Simulation summary

As1 In1 O4 [Pbcn] was studied in DFT-r2SCAN, where its density equals 6.37 g/cm³, its energy above competing phases equals -85 meV/atom and its cohesive energy equals 4.37 eV/atom.

B1 Li1 Mg1 N2 [I-4m2] was studied in HISS, where its calculated band gap by HISS equals 4.40 eV and its calculated excess of the least direct gap over the band gap by HISS equals 0.76 eV.

Within r2SCAN+rVV10, with faces that a learned potential relaxed and DFT didn't, Ge12 Rb4 Si11 [Pm-3n] (face: (1 0 0)) is found to have a formation energy of a 5 nm particle, from slabs that a learned potential relaxed and DFT didn't of 0.049 eV per atom.

Within DFT-r2SCAN, a (01-15)-oriented Lu1 N4 Pa3 surface [R-3m] is found to have a surface energy of 1.84 J/m2.

Co3 Ni1 [P63/mmc] was studied in DFT-r2SCAN, where its magnetic moment equals 1.51 μB/atom.

Within DFT-HSE06, CaGeO3 perovskite [Pnma] is found to have a calculated band gap of 3.91 eV.

Mg1 O7 S2 [P1] was studied in DFT-r2SCAN, where its density equals 2.61 g/cm³, its energy above competing phases equals 16 meV/atom and its cohesive energy equals 4.53 eV/atom.

Within DFT-r2SCAN, a (1 0 1)-oriented Gd1 O6 Rb3 Sc2 surface [I-42d] (remark: perhaps lowered by a distortion) is found to have a surface energy of 0.90 J/m2.